DFT results

* In2Ge2O7 in Fd-3m, +1% biaxial strain in the (110) plane: PBE+D3(BJ) (remark: doubtful) harmonic mean of the directional hole effective masses 1.757 m_e
* anti-CdCl2-type Cs₂O, -3.6% biaxial strain in the (0001) plane: PBE+D3(BJ) (remark: doubtful) harmonic mean of the directional hole effective masses 2.140 m_e
* GeBi2Te4 in R-3m, at 1.5 GPa: rev-vdW-DF2 harmonic mean of the directional hole effective masses 0.059 m_e
* ordered MoSe₀.₅S₁.₅ in P3m1, trigonal, -0.8% biaxial strain in the (0001) plane: rev-vdW-DF2 harmonic mean of the directional hole effective masses 0.907 m_e, E_strained − E_unstrained 2.109 meV/atom, mean in-plane stress (negative in compression) -2.124 GPa